First-principles data

rhombohedral Sb2Se2Te in R3m, #160, substitutional As on the Sb site (As(Sb)) (next to 3 Se and 3 Te), site fraction 1/14 | DD-r2SCANH | calculated largest energy gap near the Fermi level: 0.513 eV | calculated ε(lowest unoccupied) − ε(highest occupied): 0.513 eV
orthorhombic HMgOF in Pmn21, #31 | SevenNet-0+D3(BJ) (machine-learned potential) | G_VRH: 51.88 GPa | Young's modulus (Voigt–Reuss–Hill average): 129.8 GPa | VRH Poisson's ratio: 0.251 | aggregate compressional wave velocity VP: 7.407 km/s | S-wave velocity of the polycrystalline material: 4.272 km/s | Debye temperature ΘD from the average sound velocity: 683.8 K
tetragonal Ga2In4PdLa in P4/mmm, #123, substitutional Mg on the In site (Mg(In)), site fraction 1/16 | GGA-PBEsol | energy of substitution: -0.36 eV
trigonal Fe2ZrBa3O9 in P-3m1, #164, substitutional Ca on the Ba site (Ca(Ba)) (site 2 of 2), site fraction 1/9 | r2SCAN meta-GGA (remark: doubtful: the cells may differ in a second way, such as a distortion that only some of them made, so their differences needn't come from the stated change) | energy of substitution: 0.20 eV
monoclinic Au2PtLa8 in C2/m, #12, (110)-oriented surface, 10.0-Å-thick slab | r2SCAN+D3(BJ) (remark: doubtful: it includes the strain energy of another functional's geometry) | surface energy: 1.04 J/m2
YSc2Sb3 in I4/mmm, (100) surface, 8.4 Å film | r2SCAN+SOC (remark: doubtful: it includes the strain energy of another functional's geometry) | surface energy: 1.06 J/m2
tetragonal Au2RuY3 in P4/mmm, #123 | GGA-PBEsol (remark: without LO-TO splitting) | top zone-centre optical mode: 204 1/cm
orthorhombic PdYAs in Pnma, #62, (100)-oriented surface, 3.5-Å-thick slab | r2SCAN meta-GGA | mean distance to the closest neighbouring atom: 2.587 angstrom | slab thickness between the outermost nuclei: 2.434 angstrom | shortest interatomic contact: 2.518 angstrom
tetragonal Sn2Pt5 in P4/mmm, #123, substitutional Bi on the Sn site (Bi(Sn)) (12-fold site), with 25% bismuth | HSE06 hybrid DFT | DOS near EF (about ±0.4 eV): 0.268 states/eV per atom
tetragonal TiAg2MgS4 in I-4, #82 | HSE06 hybrid DFT | calculated band gap: 2.43 eV
orthorhombic TlAg2AsS4 in I222, #23, (010)-oriented surface, 6.8-Å-thick slab | r2SCAN meta-GGA | electron affinity: 3.80 eV
monoclinic In8As3Sb5 in Cm, #8 | r2SCAN meta-GGA | volume per atom: 32.7 A^3/atom
Cu3Au5 in Amm2 | PET-MAD-S 1.6 (machine-learned potential) | incompressibility: 132 GPa
monoclinic ReMoS3Te in Pm, #6, substitutional P on the S site (P(S)) (site 1 of 3), with 16.7% phosphorus | r2SCAN meta-GGA | DOS near EF (about ±0.4 eV): 0.424 states/eV per atom
tetragonal MoNb2 in I4/mmm, #139, (001)-oriented surface, 19.4-Å-thick slab | r2SCAN+rVV10 (remark: doubtful: it includes the strain energy of another functional's geometry) | surface energy: 2.94 J/m2
Ba2Sr2Ge2AsSe7 in P1, close pair | HSE06 hybrid DFT | minimum distance between the two arsenic atoms: 2.467 angstrom